Q: What does r²SCAN give for rhombohedral Ca₃Pd₂ in R3̄?
A: The bulk modulus B_0 is 41 GPa.

Q: What does r²SCAN give for tetragonal Au₆MgPt in I4/mmm?
A: The bulk modulus B_0 is 148 GPa.

Task: estimate the r²SCAN result for PbFCl-type FNdSe.
Answer: bulk modulus B_0 95 GPa

Task: estimate the r²SCAN result for tetragonal CoCuHf₆ in I4/mmm.
Answer: bulk modulus B_0 120 GPa

Task: estimate the r²SCAN result for LaCoRuSi2 in I-4m2.
Answer: bulk modulus B_0 123 GPa

Q: What does r²SCAN give for TaCu5 in P4/mmm?
A: The bulk modulus B_0 is 169 GPa.

Q: What does r²SCAN give for tetragonal RhY₄Zn₃ in P4/mmm?
A: The bulk modulus B_0 is 75 GPa.

Q: What does r²SCAN+rVV10 give for triclinic C₆H₆CdINO₃ in P1̄?
A: The bulk modulus B_0 is 17 GPa.

Task: estimate the r²SCAN result for orthorhombic FeNi₅ in Cmmm.
Answer: bulk modulus B_0 213 GPa

Task: estimate the r²SCAN result for HfIr3B4 in P63/m.
Answer: bulk modulus B_0 279 GPa

Q: What does r²SCAN+U give for monoclinic FeGa₂GeO₆ in C2/c?
A: The bulk modulus B_0 is 185 GPa.

Task: estimate the r²SCAN result for tetragonal FeGeIr₄Zn₂ in P4/mmm.
Answer: bulk modulus B_0 249 GPa

Task: estimate the r²SCAN result for triclinic Ag₃BiS₆Sb₂ in P1̄.
Answer: bulk modulus B_0 39 GPa

Task: estimate the r²SCAN result for tetragonal Al₄CaMg₈ in I4/mmm.
Answer: bulk modulus B_0 48 GPa

Task: estimate the r²SCAN result for Dy2(SO3)2(SO4)·2H2O in C2/c.
Answer: bulk modulus B_0 64 GPa

Q: What does r²SCAN+rVV10 give for monoclinic F₇KO₄Re₂ in P2/c?
A: The bulk modulus B_0 is 22 GPa.